Computed values

| Crystal | Space group | Theory | Result |
|---|---|---|---|
| tetragonal SrIr₂GeAs | I4mm | r²SCAN | mean Bader charge (Sr) 1.44 e; mean Bader charge (Ir) -0.65 e; mean Bader charge (Ge) 0.06 e; mean Bader charge (As) -0.20 e |
| monoclinic Cs₃ScPu₂Te₆ | C2/m | r2SCAN+rVV10 | mean Bader charge (Cs) 0.75 e; mean Bader charge (Sc) 1.73 e; mean Bader charge (Pu) 1.62 e; mean Bader charge (Te) -1.20 e |
| SrCaRuO4 | I4mm | r²SCAN | mean Bader charge (Sr) 1.59 e; mean Bader charge (Ca) 1.60 e; mean Bader charge (Ru) 1.84 e; mean Bader charge (O) -1.26 e |
| rhombohedral SrPb₂P₂ | R3̄m | r2SCAN+rVV10 | mean Bader charge (Sr) 1.42 e; mean Bader charge (Pb) 0.55 e; mean Bader charge (P) -1.26 e |
| tetragonal Ni₉Ge₂Sb | P4/mmm | r²SCAN | mean Bader charge (Ni) -0.09 e; mean Bader charge (Ge) 0.20 e; mean Bader charge (Sb) 0.38 e |
| tetragonal Ce₂Pt₄BeSi₃ | P4̄m2 | r²SCAN | mean Bader charge (Ce) 1.63 e; mean Bader charge (Pt) -1.80 e; mean Bader charge (Be) 1.44 e; mean Bader charge (Si) 0.83 e |
| monoclinic TiVO₄ | C2 | r2SCAN+U | mean Bader charge (Ti) 2.41 e; mean Bader charge (V) 2.23 e; mean Bader charge (O) -1.16 e |
| tetragonal LaYIn₆ | P4/mmm | r²SCAN | mean Bader charge (La) 1.21 e; mean Bader charge (Y) 1.46 e; mean Bader charge (In) -0.45 e |
| orthorhombic Ca₂Au₃Sn | Fmmm | r²SCAN | mean Bader charge (Ca) 1.44 e; mean Bader charge (Au) -0.91 e; mean Bader charge (Sn) -0.17 e |
| orthorhombic Hf₂Cu₂Sn | Cmmm | r²SCAN | mean Bader charge (Hf) 1.37 e; mean Bader charge (Cu) -0.95 e; mean Bader charge (Sn) -0.84 e |
| orthorhombic Ca₆Pd₂Al | Immm | r²SCAN | mean Bader charge (Ca) 1.16 e; mean Bader charge (Pd) -2.47 e; mean Bader charge (Al) -2.01 e |
| orthorhombic La₃Mg₄Cu₄ | Immm | r²SCAN | mean Bader charge (La) 1.20 e; mean Bader charge (Mg) 1.28 e; mean Bader charge (Cu) -2.19 e |
| ScRuIrIn | Pmmm | r²SCAN | mean Bader charge (Sc) 1.60 e; mean Bader charge (Ru) -0.83 e; mean Bader charge (Ir) -1.32 e; mean Bader charge (In) 0.55 e |
| orthorhombic La₂In₃Al | Fmmm | r²SCAN | mean Bader charge (La) 1.29 e; mean Bader charge (In) -0.89 e; mean Bader charge (Al) 0.11 e |
| orthorhombic ZrPdAu₂ | Pmmn | r²SCAN | mean Bader charge (Zr) 1.87 e; mean Bader charge (Pd) -0.49 e; mean Bader charge (Au) -0.69 e |
| orthorhombic AgIn₃Sn | Fmmm | r²SCAN | mean Bader charge (Ag) -0.36 e; mean Bader charge (In) 0.16 e; mean Bader charge (Sn) -0.11 e |